r2SCAN+rVV10 run on K₄SeBr₂ [R3̄m] finished: ρ = 2.30 g/cm³, E_compound − E_competing phases = 83 meV atom⁻¹, cohesive energy = 2.94 eV atom⁻¹
r²SCAN run on Ca2ThSi6 [P-3m1] finished: ρ = 3.97 g/cm³, E_compound − E_competing phases = 55 meV atom⁻¹, cohesive energy = 4.68 eV atom⁻¹, N(EF) = 0.31 per eV per atom
r2SCAN+rVV10 run on BaAu₂O₂ [I4₁/amd] finished: ρ = 10.02 g/cm³, cohesive energy = 4.39 eV atom⁻¹
r²SCAN run on MgBeSe₂ [I4̄2d] finished: ρ = 3.72 g/cm³, E_compound − E_competing phases = 44 meV atom⁻¹, cohesive energy = 3.80 eV atom⁻¹
r2SCAN+rVV10 run on LiRaSeF [R3̄m] finished: ρ = 5.60 g/cm³, E_compound − E_competing phases = 130 meV atom⁻¹, cohesive energy = 4.32 eV atom⁻¹
r2SCAN+U+rVV10 run on Mg₂Mn₂AsBr₅ [R3̄m] finished: ρ = 4.16 g/cm³, E_compound − E_competing phases = -46 meV atom⁻¹
r²SCAN run on Li₃RuCu₃ [P3̄] finished: ρ = 4.99 g/cm³, E_compound − E_competing phases = 233 meV atom⁻¹, cohesive energy = 3.04 eV atom⁻¹, N(EF) = 0.61 per eV per atom
r2SCAN+U+rVV10 run on V₅O₄F₂ [P3̄m1] finished: ρ = 5.14 g/cm³, E_compound − E_competing phases = 35 meV atom⁻¹
r²SCAN run on ZrPtP [P6̄m2] finished: ρ = 10.33 g/cm³, cohesive energy = 6.14 eV atom⁻¹, N(EF) = 0.573 per eV per atom
r²SCAN run on CoO₂ (cobalt dioxide) [I4̄2d] finished: ρ = 2.67 g/cm³, E_compound − E_competing phases = 247 meV atom⁻¹, cohesive energy = 4.33 eV atom⁻¹
r2SCAN+U run on Li₄NiFe₃O₈ [Cm] finished: ρ = 3.66 g/cm³, E_compound − E_competing phases = 55 meV atom⁻¹
r²SCAN run on L10 NiPt [P4/mmm] finished: ρ = 16.06 g/cm³, E_compound − E_competing phases = -14 meV atom⁻¹, cohesive energy = 5.30 eV atom⁻¹, N(EF) = 1.01 per eV per atom
r2SCAN+rVV10 run on (C₂H₃N)₂(Br₂) [C2/m] finished: ρ = 2.15 g/cm³, E_compound − E_competing phases = 385 meV atom⁻¹, cohesive energy = 4.11 eV atom⁻¹
r²SCAN run on Lu₂O₂Se (lutetium oxyselenide) [P6₃/mmc] finished: ρ = 9.44 g/cm³, E_compound − E_competing phases = -79 meV atom⁻¹, cohesive energy = 6.73 eV atom⁻¹
r²SCAN run on GdInCl₆ [R3̄] finished: ρ = 3.73 g/cm³, E_compound − E_competing phases = 52 meV atom⁻¹, cohesive energy = 3.72 eV atom⁻¹
r²SCAN run on MnPdF₅ [P1̄] finished: ρ = 4.48 g/cm³, E_compound − E_competing phases = 59 meV atom⁻¹, cohesive energy = 3.85 eV atom⁻¹